First-principles data

[HSE06 hybrid DFT] substitutional C at the O site in an amorphous Al2O3 stack between Mo(110) electrodes with 6.2 extra O/nm², 8.9 angstrom from the electrode's outer atomic plane at interface no. 1, inside non-crystalline Al2O3, bonding partners 3 Al, 8.9×10¹³ per square centimetre (remark: one site in one model; a lone defect's would differ; not checked against measurements): formation energy E_form at the metal electrode's Fermi level (chemical potentials from graphite and the O2 molecule) = 7.93 eV